## 3C-SiC, substitutional Cu impurity at the C site, +3 charge state, Cu relaxes to an interstitial-like position next to the vacated site
PBEsol (partly with r2SCAN force constants) + T-matrix results
remark: not checked against measurements; the defect's scattering is probably a little low; a charged defect's resonance can depend on the cell's size; from a small supercell, whose images affect the defect strongly
lowest resonance frequency in phonon scattering from the phase shifts, including broad resonances: 3.7 THz

## alpha-Al2O3 in R-3c, substitutional Hf impurity at the Al site, neutral charge state with 1 unpaired electron
r2SCAN + T-matrix results
remark: not checked against measurements; leaves out scattering by the defect's spin or reorientation
lowest resonance frequency in phonon scattering from the phase shifts, including broad resonances: 3.2 THz

## ZnInGaO4 in R3m, substitutional Be impurity at the In site, ordered structure, charge state -1, off-center Be
r2SCAN + T-matrix results
remark: not checked against measurements; the defect's scattering is probably a little low; a charged defect's resonance can depend on the cell's size; the real, disordered material conducts heat much less well
lowest resonance frequency in phonon scattering from the phase shifts, including broad resonances: 4.1 THz

## C in Fd-3m, Co on C's site, charge +1
HSE06 (partly with r2SCAN force constants) + T-matrix results
remark: not checked against measurements; from a small supercell, whose images affect the defect strongly
lowest resonance frequency in phonon scattering from the phase shifts, including broad resonances: 7.9 THz

## zinc-blende AlP in F-43m, P vacancy, charge state +1
HSE06 (partly with r2SCAN force constants) + T-matrix results
remark: not checked against measurements; the defect's scattering is probably a little low; a charged defect's resonance can depend on the cell's size; a lower structure may have been missed; this charge state may not be the stable one; rough, as an atom is too loosely held to be harmonic
lowest resonance frequency in phonon scattering from the phase shifts, including broad resonances: 1.7 THz

## zinc-blende GaP in F-43m, F on P's site, neutral, F relaxed off the site, like an interstitial beside a vacancy
HSE06 (partly with r2SCAN force constants) + T-matrix results
remark: not checked against measurements
lowest resonance frequency in phonon scattering from the phase shifts, including broad resonances: 2.2 THz

## c-BN, substitutional Mg impurity at the B site, defect charge +1, spin magnetic moment 2 μ_B
HSE06 (partly with r2SCAN force constants) + T-matrix results
remark: not checked against measurements; the defect's scattering is probably a little low; a charged defect's resonance can depend on the cell's size; leaves out scattering by the defect's spin or reorientation; rough, as its spin state depends on the k-points
lowest resonance frequency in phonon scattering from the phase shifts, including broad resonances: 8.3 THz